DFT results

Q: What does r2SCAN+rVV10 give for 1T-HfSe2 monolayer, free-standing, with one top-side Se point vacancy and one Au atom (at the site where it settles coming from above) (remark: this method missed its lab check)?
A: The height above the sheet's mid-plane is 1.51 Å.

Task: estimate the rev-vdW-DF2 result for CH3CHC(O)CHCCHCHC* dissociation into CH3CHC(O)CHC* and CHCHC* on Ru(0001).
Answer: C-C distance in the transition state (breaking bond) 2.00 Å, magnitude of the transition state's imaginary frequency (rigid slab) 410 cm-1, net Bader charge on the adsorbate in the transition state -1.55 e and zero-point correction to the forward barrier -0.06 eV

Task: estimate the r²SCAN result for BaTiO3 (BTO) (P4mm) (tetragonal perovskite structure, in tension along [001], other stresses relaxed) (remark: in r2SCAN the structure is unstable, or nearly so, even before it's strained; the structure may change to another form before the highest stress).
Answer: volume change (at 42.5% tensile strain) 23.1 %, volume change (at 45% tensile strain) 24.7 %, volume change (at 47.5% tensile strain) 26.4 %, volume change (at 50% tensile strain) 28.3 %, volume change (at 52.5% tensile strain) 31.1 % and volume change (at 53.6% tensile strain) 32.2 %

Task: estimate the r2SCAN-D4//PBE0-D3(BJ) result for the gas-phase reaction Si(NMe2)3(OAc) → Si(NMe2)3 + OAc (remark: not checked against measurements).
Answer: bond dissociation enthalpy at 298 K 469.7 kJ/mol

Q: What does RPBE//rev-vdW-DF2 give for Al(Me-amd)Cl adsorbed on Al/Rh-terminated RhAl(110) (Me-amd: N,N'-dimethylacetamidinate) (remark: the same calculation in rev-vdW-DF2 missed its lab check)?
A: The formation energy (against Al(s), CH4(g), NH3(g), HCl(g) and H2(g)) is 2.51 eV.

Task: estimate the PBEsol ΔSCF on r2SCAN+rVV10 geometries result for a C atom (in C11H13Hf; bonded to 3 H and Hf) of reacted HfCp2Me2 (split into C11H13Hf (on O) and CH3 (on Mo)) on Mo(110)-(2×1) with 0.5 ML of O in threefold hollow sites (at a coverage of 0.89/nm²) (remark: its lab check passed, but had no case like this; other products may be lower).
Answer: core-level C 1s binding energy (from the Fermi level, calibrated to one measured line) 282.79 eV

Q: What does ωB97X-D3(BJ) give for gaseous PCl2(NHtBu)⁻ (doublet, in loosely held pieces, anion of: (tert-butylamino)dichlorophosphine)?
A: The shortest P-Cl distance is 2.160 Å and the P-N distance is 1.627 Å.

Task: estimate the RPBE//rev-vdW-DF2 result for the loss of one F atom from adsorbed Al(CH3)F to the W(110) surface, leaving Al(CH3)* and F*.
Answer: activation barrier from the adsorbed reactant 0.42 eV